DFT results

LaIrAsO (space group P4/nmm) was studied in DFT-r2SCAN, where its PDOS(E_F) of lanthanum 5d orbitals per eV per atom of La equals 0.17, its PDOS(E_F) of lanthanum 4f orbitals per eV per atom of La equals 0.075, its PDOS(E_F) of iridium 5d orbitals per eV per atom of Ir equals 0.36, its PDOS(E_F) of arsenic 4s orbitals per eV per atom of As equals 0.007, its PDOS(E_F) of arsenic 4p orbitals per eV per atom of As equals 0.33 and its PDOS(E_F) of oxygen 2p orbitals per eV per atom of O equals 0.035.
Within DFT-r2SCAN, Ni12AlSn3 (space group P4/mmm) is found to have a PDOS(E_F) of nickel 3d orbitals per eV per atom of Ni of 0.60, a PDOS(E_F) of aluminum 3p orbitals per eV per atom of Al of 0.11, a PDOS(E_F) of tin 5s orbitals per eV per atom of Sn of 0.049 and a PDOS(E_F) of tin 5p orbitals per eV per atom of Sn of 0.10.
Within DFT-r2SCAN, AgMg8Zn2 (space group C2/m, no. 12) is found to have a PDOS(E_F) of silver 4d orbitals per eV per atom of Ag of 0.021 and a PDOS(E_F) of zinc 3d orbitals per eV per atom of Zn of 0.004.
Within r2SCAN+rVV10, Au4Sb2Te3 (space group C2/m) is found to have a PDOS(E_F) of gold 5d orbitals per eV per atom of Au of 0.15, a PDOS(E_F) of antimony 5s orbitals per eV per atom of Sb of 0.056, a PDOS(E_F) of antimony 5p orbitals per eV per atom of Sb of 0.51, a PDOS(E_F) of tellurium 5s orbitals per eV per atom of Te of 0.023 and a PDOS(E_F) of tellurium 5p orbitals per eV per atom of Te of 0.57.
NaAg2PtBr8 (space group P2/m) was studied in r2SCAN+rVV10, where its PDOS(E_F) of silver 4d orbitals per eV per atom of Ag equals 0.62, its PDOS(E_F) of platinum 5d orbitals per eV per atom of Pt equals 0.071 and its PDOS(E_F) of bromine 4p orbitals per eV per atom of Br equals 0.38.
B2Pd5 (space group C2/c, no. 15) was studied in DFT-r2SCAN, where its PDOS(E_F) of palladium 4d orbitals per eV per atom of Pd equals 0.24 and its PDOS(E_F) of boron 2p orbitals per eV per atom of B equals 0.27.
FeIr2Al8 (space group Immm) was studied in DFT-r2SCAN, where its PDOS(E_F) of iron 3d orbitals per eV per atom of Fe equals 0.39, its PDOS(E_F) of iridium 5d orbitals per eV per atom of Ir equals 0.14 and its PDOS(E_F) of aluminum 3p orbitals per eV per atom of Al equals 0.11.
SrZr5N7 (space group Cmcm) was studied in DFT-r2SCAN, where its PDOS(E_F) of strontium 4d orbitals per eV per atom of Sr equals 0.031, its PDOS(E_F) of zirconium 4d orbitals per eV per atom of Zr equals 0.26 and its PDOS(E_F) of nitrogen 2p orbitals per eV per atom of N equals 0.041.
Pd2PtGa8 (space group C2/m) was studied in DFT-r2SCAN, where its PDOS(E_F) of palladium 4d orbitals per eV per atom of Pd equals 0.15, its PDOS(E_F) of platinum 5d orbitals per eV per atom of Pt equals 0.13, its PDOS(E_F) of gallium 4s orbitals per eV per atom of Ga equals 0.060 and its PDOS(E_F) of gallium 4p orbitals per eV per atom of Ga equals 0.18.
Within DFT-r2SCAN, ScZr2Ru5B2 (space group P4/mbm) is found to have a PDOS(E_F) of scandium 3d orbitals per eV per atom of Sc of 0.29, a PDOS(E_F) of zirconium 4d orbitals per eV per atom of Zr of 0.52, a PDOS(E_F) of ruthenium 4d orbitals per eV per atom of Ru of 0.73 and a PDOS(E_F) of boron 2p orbitals per eV per atom of B of 0.18.
CuRhTa (space group Imm2, no. 44) was studied in DFT-r2SCAN, where its PDOS(E_F) of tantalum 5d orbitals per eV per atom of Ta equals 0.88, its PDOS(E_F) of rhodium 4d orbitals per eV per atom of Rh equals 0.49 and its PDOS(E_F) of copper 3d orbitals per eV per atom of Cu equals 0.11.
Within DFT-r2SCAN, MgCu5Zn4 (space group P4/mmm) is found to have a PDOS(E_F) of copper 3d orbitals per eV per atom of Cu of 0.066 and a PDOS(E_F) of zinc 3d orbitals per eV per atom of Zn of 0.006.